Simulation summary

Compound; Symmetry; System; Functional; Result
ordered In₀.₂Ga₀.₈P (100); I4̄m2, #119; 3.9 Å thick layer; GGA-PBEsol; surface energy 0.67 J/m²
ordered LaZn₂Ga₀.₅Al₁.₅; P4̄m2, #115; neutral La vacancy (VLa), 30 atoms per supercell; r²SCAN; average DOS within approximately ±0.4 eV of the Fermi level 0.337 states/eV per atom